We ran r2SCAN on a Ga atom (bonded to 4 O; 3.36 Å from the defect) at an O vacancy (charge +2; the missing O was bonded to 1 In and 3 Zn; nearest metals Zn at 2.1 Å, In at 2.2 Å, Zn at 2.7 Å, Zn at 2.8 Å and Ga at 3.3 Å) in a-InGaZnO4 (low density, 5.53 g/cc) (remark: not checked against measurements; a learned potential made the glass; without the cell's charged background, about 0.2 eV higher per unit of positive charge; with the core hole its sign may differ) and found that its initial-state Ga 1s core-level binding energy shift relative to the Ga average in the defect-free film is 0.14 eV and its Ga 1s BE shift (initial state only, same atom, defective minus pristine) is -0.18 eV.